Computed values

| Crystal | Theory | Volume per atom [Å3/atom] |
|---|---|---|
| alpha-magnesium sesquicarbide | PET-OMat-S (machine-learned potential) | 12.9 |